{"compound": "low-density a-InGaZnO4 model with ρ = 5.24 g·cm⁻³", "system": "O atom (bonded to 1 In and 2 Zn; 2.64 Å from the defect) at an O vacancy holding two H (charge +2; as one H on metal and a hydroxyl; the missing O was bonded to 2 Ga and 1 Zn; nearest metals Ga at 1.8 Å, Zn at 2.0 Å, Ga at 2.7 Å, Zn at 3.1 Å and Zn at 3.6 Å)", "method": "DFT-r2SCAN", "remark": "not checked against measurements; a learned potential made the glass; without the cell's charged background, about 0.2 eV higher per unit of positive charge; with the core hole its sign may differ", "initial-state ΔBE(O 1s) vs. the O mean in the defect-free film [eV]": -0.43, "initial-state contribution to the O 1s binding energy shift, referenced to the same atom with no defect present [eV]": 0.16}